Simulation summary

monoclinic LiFeW2O8 (C2/c), Sn_Fe, substituted fraction x = 1/4
functional: PBEsol+DMFT
remark: not the ground state
highest long-lived on-site d-electron moment in the paramagnetic (PM) phase: 4.717 Bohr magnetons
maximum short-time (τ = 0) d-shell moment: 4.746 Bohr magnetons

tetragonal MnFeGa(110) (I4mm), 7.3-Å-thick slab
functional: PBEsol+DMFT
highest long-lived on-site d-electron moment in the paramagnetic (PM) phase: 2.892 Bohr magnetons
maximum short-time (τ = 0) d-shell moment: 3.225 Bohr magnetons

hexagonal TiMnGaC (P-6m2), B_C, substituted fraction x = 1/8
functional: PBEsol+DMFT
highest long-lived on-site d-electron moment in the paramagnetic (PM) phase: 1.182 Bohr magnetons
maximum short-time (τ = 0) d-shell moment: 2.253 Bohr magnetons

La2Rh2Au (P4/mbm), (100) surface, 3.7 Å film
functional: PBEsol+DMFT
highest long-lived on-site d-electron moment in the paramagnetic (PM) phase: 0.065 Bohr magnetons
maximum short-time (τ = 0) d-shell moment: 1.202 Bohr magnetons
effective mass enhancement: 1.067

ZrNbAl4 (F-43m), Hf substituting for Zr, 1 in 4
functional: PBEsol+DMFT
highest long-lived on-site d-electron moment in the paramagnetic (PM) phase: 0.087 Bohr magnetons
maximum short-time (τ = 0) d-shell moment: 1.745 Bohr magnetons

rhombohedral Mn3FeSi4 (R3), Au_Fe, substituted fraction x = 1/4
functional: PBEsol+DMFT
highest long-lived on-site d-electron moment in the paramagnetic (PM) phase: 0.636 Bohr magnetons
maximum short-time (τ = 0) d-shell moment: 1.947 Bohr magnetons

cubic Rb2MgMnF6 (Fm-3m), Au_Mg, substituted fraction x = 1/4
functional: PBEsol+DMFT
highest long-lived on-site d-electron moment in the paramagnetic (PM) phase: 4.923 Bohr magnetons
maximum short-time (τ = 0) d-shell moment: 4.930 Bohr magnetons

NiSe2O5 (C2/c), Fe substituting for Ni, 1 in 4
functional: PBEsol+DMFT
highest long-lived on-site d-electron moment in the paramagnetic (PM) phase: 3.844 Bohr magnetons
maximum short-time (τ = 0) d-shell moment: 3.865 Bohr magnetons

hexagonal Ta2Mn3Ge (P63/mmc)
functional: PBEsol+DMFT
highest long-lived on-site d-electron moment in the paramagnetic (PM) phase: 1.146 Bohr magnetons
maximum short-time (τ = 0) d-shell moment: 2.261 Bohr magnetons

tetragonal TiIr4Zn2Ga (P4/mmm), V_Ti^0, periodic cell with 32 atoms
functional: PBEsol+DMFT
highest long-lived on-site d-electron moment in the paramagnetic (PM) phase: 0.029 Bohr magnetons
maximum short-time (τ = 0) d-shell moment: 1.524 Bohr magnetons

hexagonal Co17Sb (P-6m2), distant pair
functional: PBEsol+DMFT
highest long-lived on-site d-electron moment in the paramagnetic (PM) phase: 0.786 Bohr magnetons
maximum short-time (τ = 0) d-shell moment: 1.637 Bohr magnetons

rhombohedral Fe6Si (R-3m), Cr_Fe (next to 8 Fe), substituted fraction x = 1/24
functional: PBEsol+DMFT
highest long-lived on-site d-electron moment in the paramagnetic (PM) phase: 2.206 Bohr magnetons
maximum short-time (τ = 0) d-shell moment: 2.536 Bohr magnetons

Fe2SnF6 (C2/m)
functional: PBEsol+DMFT
highest long-lived on-site d-electron moment in the paramagnetic (PM) phase: 3.910 Bohr magnetons
maximum short-time (τ = 0) d-shell moment: 3.923 Bohr magnetons

tetragonal Mn10B4GaGe (I422)
functional: PBEsol+DMFT
highest long-lived on-site d-electron moment in the paramagnetic (PM) phase: 1.740 Bohr magnetons
maximum short-time (τ = 0) d-shell moment: 2.557 Bohr magnetons

orthorhombic PdNiCuSn (Pmmm), Ag_Pd, Ag doping level: 12.5%
functional: PBEsol+DMFT
highest long-lived on-site d-electron moment in the paramagnetic (PM) phase: 0.077 Bohr magnetons
maximum short-time (τ = 0) d-shell moment: 0.965 Bohr magnetons

tetragonal MoCo3 (I4/mmm)
functional: PBEsol+DMFT
highest long-lived on-site d-electron moment in the paramagnetic (PM) phase: 0.508 Bohr magnetons
maximum short-time (τ = 0) d-shell moment: 1.764 Bohr magnetons

tetragonal PdCr2Te4 (I41/amd)
functional: PBEsol+DMFT
highest long-lived on-site d-electron moment in the paramagnetic (PM) phase: 3.327 Bohr magnetons
maximum short-time (τ = 0) d-shell moment: 3.553 Bohr magnetons

triclinic Ba2Ru7O18 (P-1), Au_Ru (site 4 of 4), substituted fraction x = 1/7
functional: PBEsol+DMFT
highest long-lived on-site d-electron moment in the paramagnetic (PM) phase: 1.636 Bohr magnetons
maximum short-time (τ = 0) d-shell moment: 2.234 Bohr magnetons

WRh3 (P63/mmc), Cu substituting for W, 1 in 6
functional: PBEsol+DMFT
highest long-lived on-site d-electron moment in the paramagnetic (PM) phase: 0.092 Bohr magnetons
maximum short-time (τ = 0) d-shell moment: 1.278 Bohr magnetons

tetragonal CoNiCu(100) (P4/nmm), 4.9-Å-thick slab
functional: PBEsol+DMFT
highest long-lived on-site d-electron moment in the paramagnetic (PM) phase: 1.435 Bohr magnetons
maximum short-time (τ = 0) d-shell moment: 1.804 Bohr magnetons
effective mass enhancement: 3.285

MnPdS2 (R-3m), (10-10) surface, 3.6 Å film
functional: PBEsol+DMFT
highest long-lived on-site d-electron moment in the paramagnetic (PM) phase: 3.164 Bohr magnetons
maximum short-time (τ = 0) d-shell moment: 3.409 Bohr magnetons

orthorhombic Zr4VC2N3 (Imm2), v_Zr^0 (site 4 of 4), periodic cell with 30 atoms
functional: PBEsol+DMFT
highest long-lived on-site d-electron moment in the paramagnetic (PM) phase: 0.370 Bohr magnetons
maximum short-time (τ = 0) d-shell moment: 1.811 Bohr magnetons

rhombohedral VMn3Te8 (R-3m)
functional: PBEsol+DMFT
highest long-lived on-site d-electron moment in the paramagnetic (PM) phase: 3.260 Bohr magnetons
maximum short-time (τ = 0) d-shell moment: 3.463 Bohr magnetons

Ta5Sn, thin film exposing the (010) face, ~14 Å slab cut parallel to {110} of the cubic parent structure, with Nb occupying the outermost Ta sites
functional: PBEsol+DMFT
highest long-lived on-site d-electron moment in the paramagnetic (PM) phase: 0.197 Bohr magnetons
maximum short-time (τ = 0) d-shell moment: 1.792 Bohr magnetons
effective mass enhancement: 1.081